Computed values

formula; space group; case; method; largest spin moment on one atom [μB]; observed
rhombohedral ErPtO2; R-3m, #166; -; TM; 2.889; -
tetragonal terbium oxysulfide; I4/mmm, #139; -; PBE0; 5.889; Tb2O2S (P-3m1): ordered moment = 8.36 μB (for Tb, 1.5 K)
hexagonal Cs2KV2F9; P6_3/mmc, #194; -; r²SCAN; 1.870; -
tetragonal Li2BaCrO4; I-42m, #121; parallel spins; LDA; 1.531; -